Calculated properties

PBEsol+D3(BJ) predicts that a neutral missing Cd atom (VCd) (site 4 of 7) in trigonal ordered Cd$_{0.875}$Hg$_{0.125}$S (space group P3m1, trigonal) (48-atom supercell, elemental reference states) (remark: doubtful: it includes the strain energy of another functional's geometry) has a formation energy of 4.5 eV.
N12 predicts that a neutral missing Pd atom (VPd) in tetragonal Mn$_3$Pd$_4$Zn (space group I4/mmm, tetragonal) (32-atom supercell, elemental reference states) (remark: doubtful: it includes the strain energy of another functional's geometry) has a formation energy of 2.4 eV.
PBEsol+D3(BJ) gives neutral H in an interstitial position ($\mathrm{H_{i}}$) in rhombohedral In$_6$GaN$_7$ (space group R-3, rhombohedral) (28-atom supercell, elemental reference states) (remark: doubtful: it includes the strain energy of another functional's geometry) a formation energy of 0.6 eV.
r2SCAN predicts that a neutral Pt vacancy in Zr2FePtSb2 (space group I-42d) (24-atom cell, from the pure elements) has a formation energy of 2.6 eV.
SCAN gives neutral La on the Rh site (LaRh) in tetragonal La$_4$Rh (space group I4$_1$/amd, tetragonal) (30-site supercell, μ_Rh at the Rh-rich limit) (remark: doubtful: it includes the strain energy of another functional's geometry) a formation energy of 4.0 eV.
HSE06 predicts that a neutral Y-on-Al antisite (8-fold site) in Y5PdAl4 (space group P4/mmm) (40-atom cell, from the pure elements) (remark: doubtful: it includes the strain energy of another functional's geometry) has a formation energy of 1.8 eV.
r2SCAN gives a neutral missing Rb atom (VRb) in tetragonal rubidium tellurate (space group I4/mmm, tetragonal) (35-atom supercell, elemental reference states) a formation energy of 4.6 eV.
r2SCAN predicts that a neutral Ge vacancy in Ti3VSi2Ge2 (space group Pmmm) (32-atom cell, from the pure elements) has a formation energy of 2.0 eV.
HSE06 gives a neutral missing Ga atom (VGa) in monoclinic MgGaAlO$_4$ (space group C2/m, monoclinic) (42-atom supercell, elemental reference states) (remark: doubtful: it includes the strain energy of another functional's geometry) a formation energy of 9.4 eV.
MACE-MPA-0 (machine-learned potential) gives a neutral In vacancy (site 3 of 3) in In3GaAl3P7 (space group Imm2) (28-atom cell, from the pure elements) a formation energy of 3.5 eV.
LDA predicts that a neutral missing Sc atom (VSc) (site 1 of 3) in orthorhombic Sc$_5$Sb$_4$Bi (space group Immm, orthorhombic) (30-atom supercell, elemental reference states) (remark: doubtful: it includes the strain energy of another functional's geometry) has a formation energy of 3.9 eV.
SOGGA gives a neutral missing Pd atom (VPd) in rhombohedral Ba$_2$Pd$_6$GaAs (space group R-3m, rhombohedral) (30-atom supercell, elemental reference states) (remark: doubtful: it includes the strain energy of another functional's geometry) a formation energy of 1.1 eV.
r²SCAN-L predicts that neutral Au on the Pd site (AuPd) in tetragonal Pd$_2$AuZn$_3$ (space group P4/mmm, tetragonal) (24-atom supercell, elemental reference states) (remark: doubtful: it includes the strain energy of another functional's geometry) has a formation energy of 0.8 eV.
LDA gives a neutral missing Cu atom (VCu) (site 4 of 4) in monoclinic Mg$_3$YCu$_8$ (space group Cm, monoclinic) (36-atom supercell, elemental reference states) (remark: doubtful: it includes the strain energy of another functional's geometry) a formation energy of 1.7 eV.
r2SCAN predicts that neutral In on the P site (InP) (site 1 of 4) in orthorhombic In$_2$GaP$_3$ (space group Pmm2, orthorhombic) (24-atom supercell, elemental reference states) (remark: doubtful) has a formation energy of 2.8 eV.
LAK predicts that a neutral missing Zr atom (VZr) in cubic ZrCu$_2$Zn (space group Fm-3m, cubic) (32-atom supercell, elemental reference states) (remark: doubtful: it includes the strain energy of another functional's geometry) has a formation energy of 1.0 eV.